First-principles data

compound & symmetry & method & result \\
\hline
ScCu8Au3 & P3m1 & r2SCAN & Sc 3d partial density of states at the Fermi level per eV per Sc atom 0.93; Cu 3d partial density of states at the Fermi level per eV per Cu atom 0.099; Au 5d partial density of states at the Fermi level per eV per Au atom 0.067 \\
Ce$_{3}$NiPt$_{2}$InSn$_{2}$ & Amm2 & r2SCAN & Sn 5s partial density of states at the Fermi level per eV per Sn atom 0.017; Sn 5p partial density of states at the Fermi level per eV per Sn atom 0.16 \\
ScCuAg2 & I-4m2 & r2SCAN & Sc 3d partial density of states at the Fermi level per eV per Sc atom 0.79; Cu 3d partial density of states at the Fermi level per eV per Cu atom 0.071; Ag 4d partial density of states at the Fermi level per eV per Ag atom 0.046 \\
ZrNi$_{3}$ & R$\bar{3}$m & r2SCAN & Zr 4d partial density of states at the Fermi level per eV per Zr atom 0.17; Ni 3d partial density of states at the Fermi level per eV per Ni atom 0.24 \\